Simulation summary

- single H atom interacting with a perfect free-standing monolayer of 1H-MoS$_2$, transition-state structure for through-plane transport: r2SCAN+rVV10 computed gap between the highest occupied and lowest unoccupied states at Γ for a sheet supercell of 81 atoms 0.20 eV
- one F atom on a free-standing h-BN sheet, one layer thick, with a 21.8° tilt boundary of pentagonal and heptagonal rings containing B–B bonds, final site on arrival from the upper side of the relaxed defect, whose faces are inequivalent: HSE06-D3(BJ) on r2SCAN+rVV10 geometries (remark: the gap may be that of the cell's other boundary) computed gap between the highest occupied and lowest unoccupied states at Γ for a sheet supercell of 96 atoms 2.68 eV
- one NH$_3$ molecule on suspended monolayer hexagonal BN with a 13-atom hole of the three rings around one B whose 9 rim atoms are each passivated by one H, transition-state structure for through-plane transport: HSE06-D3(BJ) on r2SCAN+rVV10 geometries computed gap between the highest occupied and lowest unoccupied states at Γ for a sheet supercell of 92 atoms 5.38 eV
- single Se atom interacting with a perfect free-standing monolayer of 1H-WSe$_2$, at its landing site: r2SCAN+rVV10 computed gap between the highest occupied and lowest unoccupied states at Γ for a sheet supercell of 81 atoms 1.62 eV